Computed values

We ran r2SCAN+rVV10 on the reaction C6H11O* + H2 → C6H12O + H* at a full inhibitor layer of 3-hexyne (bound by hexyne + H* → C6H11*; 2.8 per nm²) on Cu2O(100) with bridging OH at an areal density of 5.6/nm², standing in for copper's native oxide (surface cell area 1.43 nm²) and found that its d(H–Cu) of the new bond in the product is 1.57 Å.